Task: estimate the TPSS result for Mg3Au2Ag3 (space group P-62m).
Answer: density of states within about 0.2 eV of the Fermi level 0.298 states/eV per atom

Q: What does GGA-PBEsol give for AgScZr2 (space group Pmm2)?
A: The Drude plasma energy (along c) is 3.256 eV, the resistivity times mean free path, ρλ (mean over directions) is 12.56 10⁻¹⁶ Ω m², the resistivity times mean free path, ρλ (in the basal plane) is 11.34 10⁻¹⁶ Ω m², the resistivity times mean free path, ρλ (along c) is 16.01 10⁻¹⁶ Ω m², the Poisson's ratio (Hill average) is 0.321 and the longitudinal speed of sound in a polycrystal is 4.595 km/s.

Q: What does DFT-LDA give for tetragonal AgYPd2 (space group P4/mmm, #123)?
A: The density of states within about 0.2 eV of the Fermi level is 0.309 states/eV per atom and the mean Fermi velocity is 5.748 10⁵ m/s.

Q: What does r²SCAN+D3(BJ)-ATM give for rhombohedral Na2LiInCl6 (space group R3, #146)?
A: The formation energy is -1.86 eV/atom.

Q: What does mBJ give for chalcopyrite ZnGeN2?
A: The mean electron effective mass is 0.24 m_e.

Q: What does HISS give for cubic CaPbF6 (space group Fm-3m, #225) (pressurized to 2 GPa)?
A: The calculated smallest direct gap is 7.317 eV.

Task: estimate the MACE-MPA-0+D3(BJ) (machine-learned potential) result for HfOHI (space group R-3m).
Answer: volume 15.4 Å³/atom

Q: What does r2SCAN meta-GGA give for orthorhombic Ca2NiPdIn4 (space group Amm2, #38)?
A: The volume is 22.0 Å³/atom.